Simulation summary

With HSEsol, we obtain for W2MoSi6 (space group C222) (-3.6% biaxial strain in the (010) plane) (remark: doubtful: the gap is so narrow that the bands may be crossed or inverted) a theoretical band gap E$_{g}$ of 0.13 eV.
With HSE06@PBE, we obtain for Ga$_{5}$AlP$_{6}$ (space group Pm) a theoretical band gap E$_{g}$ of 2.25 eV.